At the MACE-MPA-0 (machine-learned potential) level, rhombohedral CoIr2Ru2 in R3m shows an isotropic shear modulus μ (Hill approximation) of 195.0 GPa, a VRH Young's modulus of 486.5 GPa, a c11 of 647.4 GPa, a c12 of 212.5 GPa, a c13 of 152.7 GPa and a c33 of 571.5 GPa.
At the PET-OMat-S (machine-learned potential) level, V6Co5Ir in Immm shows an isotropic shear modulus μ (Hill approximation) of 45.35 GPa, a VRH Young's modulus of 126.1 GPa, a maximum zone-centre vibrational frequency of the computational cell of 292.7 cm-1, a VRH Poisson's ratio of 0.390, a longitudinal sound velocity v_l (polycrystalline) of 5.364 km s⁻¹ and a speed of sound (shear waves, polycrystal) of 2.278 km s⁻¹.
At the MACE-MPA-0 (machine-learned potential) level, tetragonal In5NiCo4 in P4/mmm shows an isotropic shear modulus μ (Hill approximation) of 53.86 GPa, a VRH Young's modulus of 141.1 GPa, a c11 of 162.9 GPa, a c12 of 103.2 GPa, a c13 of 103.7 GPa and a c33 of 165.1 GPa.
According to SOGGA, AgInTeSe in I212121 has an isotropic shear modulus μ (Hill approximation) of 13.73 GPa, a VRH Young's modulus of 37.74 GPa, an enthalpy of mixing ΔH_mix from the I-42d end members AgInTe2 and AgInSe2 of 11.64 meV per atom, a VRH Poisson's ratio of 0.374, a longitudinal sound velocity v_l (polycrystalline) of 3.370 km s⁻¹ and a speed of sound (shear waves, polycrystal) of 1.512 km s⁻¹.
According to PBEsol, La3NOS2 in C2/m has an isotropic shear modulus μ (Hill approximation) of 35.74 GPa, a VRH Young's modulus of 91.01 GPa, a VRH Poisson's ratio of 0.273, a longitudinal sound velocity v_l (polycrystalline) of 4.588 km s⁻¹ and a speed of sound (shear waves, polycrystal) of 2.563 km s⁻¹.
According to EAM (force field), monoclinic AlCu5Ni2Pt2 in C2 has an isotropic shear modulus μ (Hill approximation) of 44.77 GPa, a VRH Young's modulus of 121.3 GPa, a VRH Poisson's ratio of 0.354, a longitudinal sound velocity v_l (polycrystalline) of 4.123 km s⁻¹, a speed of sound (shear waves, polycrystal) of 1.958 km s⁻¹ and an elastic-constant Debye temperature T_D of 285.5 K.
At the PET-MAD-S 1.6 (machine-learned potential) level, tetragonal ZnRh2Nb in I4/mmm (remark: doubtful: it relaxed to a cell whose proportions differ from the given one's by over 8%) shows an isotropic shear modulus μ (Hill approximation) of 100.3 GPa, a VRH Young's modulus of 260.8 GPa, a c11 of 312.2 GPa, a c12 of 127.6 GPa, a c13 of 184.7 GPa and a c33 of 359.4 GPa.
At the SevenNet-l3i5 (machine-learned potential) level, Ru2IrCo in P-6m2 shows an isotropic shear modulus μ (Hill approximation) of 79.89 GPa, a VRH Young's modulus of 216.9 GPa, a c11 of 381.3 GPa, a c12 of 232.3 GPa, a c13 of 175.0 GPa and a c33 of 362.3 GPa.
At the PET-MAD-S 1.6 (machine-learned potential) level, tetragonal Y2Sb in P4/nmm shows an isotropic shear modulus μ (Hill approximation) of 34.51 GPa, a VRH Young's modulus of 86.68 GPa, a c11 of 92.81 GPa, a c12 of 43.57 GPa, a c13 of 29.62 GPa and a c33 of 146.0 GPa.
According to r2SCAN, monoclinic Au2CaSr3P2 in Cm has an isotropic shear modulus μ (Hill approximation) of 16.56 GPa, a VRH Young's modulus of 42.76 GPa, an enthalpy of mixing ΔH_mix from the R3m end members Sr2AuP and Ca2AuP of 6.307 meV per atom, a VRH Poisson's ratio of 0.291, a longitudinal sound velocity v_l (polycrystalline) of 3.304 km s⁻¹ and a speed of sound (shear waves, polycrystal) of 1.793 km s⁻¹.
According to PET-OMat-S (machine-learned potential), orthorhombic In8Ge2Sb4SeS in Amm2 has an isotropic shear modulus μ (Hill approximation) of 18.19 GPa, a VRH Young's modulus of 47.32 GPa, a maximum zone-centre vibrational frequency of the computational cell of 205.4 cm-1, an enthalpy of mixing ΔH_mix from the I-42m end members In4GeSb2Se and In4GeSb2S of 0.542 meV per atom, a VRH Poisson's ratio of 0.301 and a longitudinal sound velocity v_l (polycrystalline) of 3.514 km s⁻¹.
According to PET-OMAD-S (machine-learned potential), Na2CdBr3Cl in Amm2 has an isotropic shear modulus μ (Hill approximation) of 8.56 GPa, a VRH Young's modulus of 21.61 GPa, a maximum zone-centre vibrational frequency of the computational cell of 187.2 cm-1, an enthalpy of mixing ΔH_mix from the Cmmm end members Na2CdBr4 and Na2CdCl4 of 5.533 meV per atom, a VRH Poisson's ratio of 0.262 and a longitudinal sound velocity v_l (polycrystalline) of 2.703 km s⁻¹.
According to EAM (force field), orthorhombic Cu2AuPd2 in Cmcm (remark: doubtful: it relaxed to a cell whose proportions differ from the given one's by over 8%) has an isotropic shear modulus μ (Hill approximation) of 39.63 GPa, a VRH Young's modulus of 109.3 GPa, a maximum zone-centre vibrational frequency of the computational cell of 219.1 cm-1, an enthalpy of mixing ΔH_mix from the I4/mmm end members Au3Cu2 and Pd3Cu2 of -3.515 meV per atom, a VRH Poisson's ratio of 0.379 and a longitudinal sound velocity v_l (polycrystalline) of 4.013 km s⁻¹.
At the PET-OMAD-S (machine-learned potential) level, Ru5GeSi4 in P4/mmm shows an isotropic shear modulus μ (Hill approximation) of 106.7 GPa, a VRH Young's modulus of 279.1 GPa, a c11 of 438.1 GPa, a c12 of 145.2 GPa, a c13 of 147.8 GPa and a c33 of 430.5 GPa.
According to r2SCAN, monoclinic CuBS2 in P2_1 has an isotropic shear modulus μ (Hill approximation) of 29.38 GPa, a VRH Young's modulus of 76.70 GPa, a VRH Poisson's ratio of 0.305, a longitudinal sound velocity v_l (polycrystalline) of 5.367 km s⁻¹, a speed of sound (shear waves, polycrystal) of 2.840 km s⁻¹ and an elastic-constant Debye temperature T_D of 376.8 K.
According to Stillinger-Weber (force field), monoclinic Zn3Cd2SeSTe3 in Cm has an isotropic shear modulus μ (Hill approximation) of 25.56 GPa, a VRH Young's modulus of 66.90 GPa, a maximum zone-centre vibrational frequency of the computational cell of 408.6 cm-1, an enthalpy of mixing ΔH_mix from the R3m end members Cd2Zn3S2Te3 and Cd2Zn3Se2Te3 of -0.034 meV per atom, a VRH Poisson's ratio of 0.308 and a longitudinal sound velocity v_l (polycrystalline) of 4.078 km s⁻¹.